Computed values

According to LAK ΔSCF on r2SCAN geometries, a Zn atom (with a share of the trapped electrons; neighbours O at 1.94 and 1.97 Å; nearest metal Ga at 2.49 Å; 1.16 Å from the defect) at an O vacancy with one H 3.6 Å away (charge -1; as H on metal; the missing O was bonded to 1 Ga and 3 Zn; the metals nearest to the vacant site are Zn at 1.2 Å, Ga at 1.6 Å, Zn at 2.4 Å, Ga at 3.0 Å and Ga at 3.5 Å) in a-InGaZnO (In:Ga:Zn = 1:3:2) (remark: not checked against measurements; a learned potential made the glass; metals trap two of the electrons, and in HSE06 such forms are almost never as stable as charge +1; without the cell's charged background, about 0.2 eV higher per unit of positive charge) has an EB(Zn 2p) − ⟨EB(Zn 2p, defect-free film)⟩ of 0.27 eV.

According to DFT (LDA), polar orthorhombic (Pca21) HfO2 with Gd on 12.5% of the cation sites and compensating vacancies on 3.12% of the O sites (one Hf28Gd4O62 quasi-random supercell as a single-domain (111) film, equibiaxial strain of 0%, Voigt axes set with 1 on the long axis and 3 on the polarization vector counted from the fluorite structure) (remark: not checked against measurements) has a stiffness tensor element c44 of 76 GPa, a stiffness tensor element c55 of 65 GPa and a stiffness tensor element c66 of 104 GPa.

At the r2SCAN-D4/SMD//B3LYP-D4 with no outer waters level, the aqueous conversion of [Ge(C7H4O3)(OH)3]⁻ (trigonal bipyramidal, singlet, ligand bound by 1 carboxyl O and 1 phenolic O) to [Ge(C7H5O3)(OH)4]⁻ (trigonal bipyramidal, singlet, ligand bound by 1 carboxyl O, protonated at phenolic O) (balanced by liquid water; ligand, in any protonation state: salicylate) (remark: not checked against measurements) shows a Gibbs energy change under standard-state conditions at 25 °C of -4.8 kJ mol⁻¹.

According to DFT-r2SCAN, the 24 In atoms in amorphous In-Ga oxide (In:Ga = 1:2) (defect-free, quenched sample 3) (remark: not checked against measurements; a learned potential made the glass) has an average initial-state In 1s binding energy shift of the 9 atoms coordinated by 5 O, relative to the average over all In atoms of 0.05 eV and an average initial-state In 1s binding energy shift of the 14 atoms coordinated by 6 O, relative to the average over all In atoms of -0.03 eV.

According to r2SCAN ΔSCF on r2SCAN+rVV10 geometries, a C atom (in a molecule with no bond to the surface; bonded to 2 O and C) of intact adsorbed EtCOOH on surface-hydroxylated (0001) α-Al2O3 (areal density of bridging OH = 15.3 nm⁻²) (surface coverage 0.73 nm⁻²) (remark: not checked against measurements) has an initial-state part of the C 1s shift (relative to C bonded to 2 O and C in gaseous EtCOOH) of -0.34 eV.

According to DFT-r2SCAN, an In atom (neighbours O at 2.11, 2.15, 2.26 and 2.28 Å; H at 1.76 Å; nearest metal Zn at 3.00 Å; 1.76 Å from the defect) at an O vacancy with one H 4.2 Å away (charge +1; as H on metal; the missing O was bonded to 3 In and 1 Zn; the metals nearest to the vacant site are In at 2.0 Å, In at 2.3 Å, In at 2.5 Å, Zn at 2.6 Å and Zn at 2.6 Å) in a-In-Zn-O (cation ratio In:Zn = 1:1) (remark: such values missed their lab check, which had only other elements; a learned potential made the glass) has a nuclear quadrupole interaction constant C_Q(¹¹⁵In) of -259 MHz and a ηQ of 0.51.

At the PBE0-D3(BJ)/SMD//B3LYP-D4 level, Si–O bond cleavage in Si(OSiH3)F2-OSiH3 (a cluster model of SiO2) by H3PO4 together with H3O⁺ in aqueous solution (3 additional explicit water molecules, 1 M preassociated etchant, associative pathway) (remark: this method missed its lab check) shows a ΔG of the product complex vs. separated reactants (25 °C) of 46.2 kJ mol⁻¹.

According to DFT-HSE06, the platinum-sulfur pair (Pt_Si–S_Si) in diamond cubic Si (charge -1, spin 1/2, about Cs symmetry, nucleus: S with 2 Si at 2.20 Å and 1 Pt at 2.40 Å, part of the defect, 2.4 Å from the atom with the most spin) (remark: this charge is never the stable one; the isotropic part lacks core polarization) has a smallest-magnitude principal value of the ³³S hyperfine tensor of -8.34 MHz, a sulfur-33 hyperfine interaction principal value of second-largest magnitude of -9.50 MHz and a ³³S A-tensor eigenvalue with the largest absolute value of -12.5 MHz.